crystal  case  theory  remark  result
amorphous SiO2 with 4.1 OH per nm², carrying the product of O-H* + Ru(EtCp)(dmpd) → O-Ru(EtCp)* + Hdmpd  reaction Ru(EtCp)* + H2 → RuH* + EtCpH, 1.45 nm² cell, gas at 10 Pa  transition-state theory on ωB97M-V//r²SCAN+rVV10  not checked against measurements; a structure isn't fully relaxed; one patch of a glass that a learned potential made; the precursor's own reaction is doubtful; the product can fall back, so it assumes a further step that takes 1 s; the reference surface isn't in its lowest form; the reference surface relaxed to a lower form; the saddle may be that of another motion; the slab has a lower form; with estimated vibrations  log10 of the net rate per site in s⁻¹, ignoring competing reactions (150 °C) -14.5; log10 of the net rate per site in s⁻¹, ignoring competing reactions (250 °C) -13.8; log10 of the net rate per site in s⁻¹, ignoring competing reactions (350 °C) -13.5; log10 of the net rate per site in s⁻¹, ignoring competing reactions (450 °C) -13.3
amorphous Si₃N₄ with 4.3×10¹⁴ cm⁻² NH₂ and 4.3×10¹⁴ cm⁻² NH  reaction [C2H2N3]* + Hf(NMe2)4 → NMe2* + [C2H2N3]Hf(NMe2)3 (Hf(NMe2)4 = tetrakis(dimethylamido)hafnium) at a full inhibitor layer of 1,2,4-triazole (bound by triazole + NH2* → C2H2N3* + NH3; 3.4 per nm²), less one molecule per cell,, 1.16 nm² cell, gas at 10 Pa  transition-state theory on ωB97M-V//r²SCAN+rVV10  not checked against measurements; its edge-sharing tetrahedra may be unusually reactive; one patch of a glass that a learned potential made; the slab has a lower form; with estimated vibrations  log10 of the net rate per site in s⁻¹, ignoring competing reactions (150 °C) -11.0; log10 of the net rate per site in s⁻¹, ignoring competing reactions (250 °C) -9.8; log10 of the net rate per site in s⁻¹, ignoring competing reactions (350 °C) -9.1
Ru (0001), bare  reaction Ru(dmbd)(CO)3 → C9H9O3Ru* + H* (by C-H scission; Ru(dmbd)(CO)3 = tricarbonyl(2,3-dimethylbutadiene)ruthenium) at a full inhibitor layer of pyridine (bound by pyridine → pyridine*; 2.5 per nm²), 1.57 nm² cell, gas at 10 Pa  transition-state theory on optB88-vdW//r²SCAN+rVV10  not checked against measurements; assumes that the H is carried off; with estimated vibrations  log10 of the net rate per site in s⁻¹, ignoring competing reactions (150 °C) -19.6; log10 of the net rate per site in s⁻¹, ignoring competing reactions (250 °C) -16.4; log10 of the net rate per site in s⁻¹, ignoring competing reactions (350 °C) -14.2
W (110), bare  reaction Hf(MeCp)2Me(OMe) → Hf(MeCp)2(OMe)* + Me* (Hf(MeCp)2Me(OMe) = methoxo(methyl)bis(methylcyclopentadienyl)hafnium) at a full inhibitor layer of trimethoxy(propyl)silane (bound by Si(nPr)(OMe)3 → SiC5H13O2* + CH2O* + ½ H2; 2.0 per nm²), 1.48 nm² cell, gas at 10 Pa  transition-state theory on r²SCAN+rVV10  not checked against measurements; a product has no bond to the surface, and might desorb; an unconfirmed saddle; the inhibitors move aside, over an unknown barrier; the product can fall back, so it assumes a further step that takes 1 s; with estimated vibrations  log10 of the net rate per site in s⁻¹, ignoring competing reactions (150 °C) -15.5; log10 of the net rate per site in s⁻¹, ignoring competing reactions (250 °C) -13.5; log10 of the net rate per site in s⁻¹, ignoring competing reactions (350 °C) -13.0
amorphous Al₂O₃ surface bearing 7.2 OH groups per nm²  reaction O-H* + Mo(PhEt)2 → O-Mo(PhEt)(PhEt·H)* (Mo(PhEt)2 = bis(ethylbenzene)molybdenum) at a full inhibitor layer of aniline (bound by aniline + OH* → C6H6N* + H2O; 4.5 per nm²), less one molecule per cell,, 1.11 nm² cell, gas at 10 Pa  transition-state theory on rev-vdW-DF2//r²SCAN+rVV10  not checked against measurements; from a constrained structure, not a true saddle; one patch of a glass that a learned potential made; the final products' energy is unknown; the slab has a lower form; with estimated vibrations  log10 of the net rate per site in s⁻¹, ignoring competing reactions (150 °C) -76.6; log10 of the net rate per site in s⁻¹, ignoring competing reactions (250 °C) -62.4; log10 of the net rate per site in s⁻¹, ignoring competing reactions (350 °C) -52.7
amorphous HfO₂ surface bearing 6.7 OH groups per nm²  reaction Hf(NMe2)4 → Hf(NMe2)3* + NMe2* (Hf(NMe2)4 = tetrakis(dimethylamido)hafnium), 1.19 nm² cell, gas at 10 Pa  transition-state theory on r²SCAN+rVV10  this method missed its lab check on sticking probabilities; crowded by its periodic images; includes a rearrangement of the surface; one patch of a glass that a learned potential made; the product can fall back, so it assumes a further step that takes 1 s; with estimated vibrations  log10 of the net rate per site in s⁻¹, ignoring competing reactions (150 °C) -11.5; log10 of the net rate per site in s⁻¹, ignoring competing reactions (250 °C) -10.0; log10 of the net rate per site in s⁻¹, ignoring competing reactions (350 °C) -11.6; log10 of the net rate per site in s⁻¹, ignoring competing reactions (450 °C) -12.9